DFT results

crystal  symmetry  method  result
AgZn3  Pmmn, orthorhombic  r²SCAN  Ag 4d PDOS at E_F (states/eV/Ag atom) 0.036; Zn 3d PDOS at E_F (states/eV/Zn atom) 0.004
BaAg8Zn4  I4/mmm  r²SCAN  enthalpy of formation -0.1 eV per atom
ZnIn2Sn  P4/mmm  r²SCAN  calculated E_gap 0.0 eV
KO4Pt2Rb  Amm2, orthorhombic  r²SCAN  mean atoms-in-molecules (AIM) basin volume for Rb 26.3 Å³; mean atoms-in-molecules (AIM) basin volume for K 21.3 Å³; mean atoms-in-molecules (AIM) basin volume for Pt 24.2 Å³; mean atoms-in-molecules (AIM) basin volume for O 15.7 Å³
SrB2O(OH)6·2H2O  P-1, triclinic  r2SCAN+rVV10  zz component of the Sr electric-field-gradient tensor in its principal axis system -6.00 ×10²¹ V/m²; asymmetry parameter of the electric field gradient at Sr 0.74; Sr NQCC (absolute value) 44.2 MHz; maximum strontium nuclear quadrupole resonance (NQR) frequency 7.03 MHz
Cl8CsGa2Rb  R-3, rhombohedral  r2SCAN+rVV10 shifted to the HSE06 gap  n_∞ 1.64; ion-clamped dielectric constant 2.68; real part of the complex refractive index at 589 nm 1.66; long-wavelength birefringence 0.000; birefringence Δn at 589 nm 0.000; Abbe value 47
Al2Ba2Ga  C2/m, monoclinic  r²SCAN  elastic constant C46 -1.3 GPa
C16H20BrN  P21, monoclinic  r2SCAN+rVV10  minimum C–H interatomic distance 1.08 angstrom; minimum C–N interatomic distance 1.29 angstrom; nearest-neighbour C–C distance 1.38 angstrom; minimum C–Br interatomic distance 1.91 angstrom
O4PaTi  P2/c, monoclinic  HSE  maximum absolute local magnetic moment on Ti (atomic-sphere integration) 0.59 μB
AgGdMg2  Fm-3m, cubic  r²SCAN  minimum Gd–Mg interatomic distance 3.06 angstrom; minimum Mg–Ag interatomic distance 3.06 angstrom
BaS4SrV  P21/m, monoclinic  r2SCAN+rVV10  average QTAIM charge of Ba 1.52 e; average QTAIM charge of Sr 1.55 e; average QTAIM charge of V 1.53 e; average QTAIM charge of S -1.15 e
AlF5Na  C2/c, monoclinic  HSE  maximum absolute local magnetic moment on F (atomic-sphere integration) 0.27 μB
Br2CeS2  C2/m, monoclinic  r2SCAN+rVV10  ΔE_hull 51 meV per atom; atomisation energy per atom 4.22 eV per atom; density 4.04 g/cm3
scheelite-type CrO4Y  -  HSE  maximum absolute local magnetic moment on Cr (atomic-sphere integration) 0.80 μB
La4BiSbTe2  P2/m  r2SCAN+rVV10  real part of the dielectric function at 633 nm 8.6; ε_2 at 633 nm 5.6
Ba2PdAuIn4  Amm2  r²SCAN  ħω_p 3.80 eV; √⟨v_F²⟩ 5.46 ×10⁵ m/s; ρλ 19.9 ×10⁻¹⁶ Ω m²; minimum plasma frequency 3.32 eV; highest plasma frequency ω_p in any direction 4.03 eV; resistivity–mean free path product along the best axis 17.6 ×10⁻¹⁶ Ω m²
SrMnHfN3  P21/m  r2SCAN+SOC  magnetocrystalline anisotropy constant 0.40 MJ/m³; magnetocrystalline anisotropy energy 0.23 meV per magnetic atom
Ag2Cl2HgSe  Cmc21, orthorhombic  r2SCAN+rVV10  Cl NQCC (absolute value) 5.72 MHz; maximum chlorine nuclear quadrupole resonance (NQR) frequency 3.10 MHz
GaPt2Sc  Cmcm, orthorhombic  r²SCAN  occupation n_4p per Ga atom 2.3; occupied Ga 4p band center relative to the Fermi level -3.84 eV
AlCoIrTi  F-43m, cubic  r²SCAN  net magnetization 0.0 μ_B/atom
C16H13Cl3N2O3S  P-1, triclinic  r2SCAN+rVV10  occupation n_2p per N atom 3.4; normalized first moment of the occupied N 2p projected density of states about the VBM -4.39 eV; occupation n_3p per S atom 3.8; normalized first moment of the occupied S 3p projected density of states about the VBM -3.13 eV; occupation n_3p per Cl atom 5.0; normalized first moment of the occupied Cl 3p projected density of states about the VBM -3.58 eV
CoGe4La2Ni  Amm2, orthorhombic  r²SCAN  volume 19 Å³/atom
Ca3O6Tc  R-3, rhombohedral  r²SCAN  effective DOS N_v (T = 300 K) 3.2e+20 per cm³; ΔE to next VB (same spin) 0.01 eV; separation of the valence-band edges of the two spin channels 1.53 eV
Cu2FeSnS4  I-42m  r²SCAN  occupation n_5p per Sn atom 2.0; occupation n_3p per S atom 4.8; normalized first moment of the occupied S 3p projected density of states about the VBM -4.29 eV
Cu3F8Sn  C222, orthorhombic  r²SCAN  density 4.46 g/cm3
Cd2HO5P  P-1, triclinic  HSE  calculated E_gap 4.1 eV
Ga2PdRh3  Pmc21, orthorhombic  r²SCAN  ħω_p 2.56 eV; √⟨v_F²⟩ 2.36 ×10⁵ m/s; ρλ 19.5 ×10⁻¹⁶ Ω m²; minimum plasma frequency 2.14 eV; highest plasma frequency ω_p in any direction 2.87 eV; resistivity–mean free path product along the best axis 15.2 ×10⁻¹⁶ Ω m²
MoNi9Si2  P4/mmm, tetragonal  r²SCAN  minimum Ni–Si interatomic distance 2.43 angstrom; nearest-neighbour Ni–Ni distance 2.46 angstrom; minimum Mo–Ni interatomic distance 2.49 angstrom
KNaLaBiO5  P4/nmm  r2SCAN+SOC  SOC-induced valence-band spin splitting 0.00 meV; valence-band spin-splitting constant 0.00 eV Å; conduction-band spin splitting 0.00 meV; coefficient α of the linear-in-k spin splitting in the conduction band 0.00 eV Å
Au2Ga2HfZr  P-6m2, hexagonal  r²SCAN  shear elastic modulus 72.5 GPa; E 186 GPa; Poisson's ratio 0.28; density 12.1 g/cm3; bulk modulus B 139 GPa; universal anisotropy 0.17
AsPtV6  Pm-3, cubic  r²SCAN  N(E_F) 1.10 per eV per atom
Ga4La5Mg4  I4/m, tetragonal  r²SCAN  worst-axis ρ_0λ 35.4 ×10⁻¹⁶ Ω m²; transport spin polarization P_t 1 %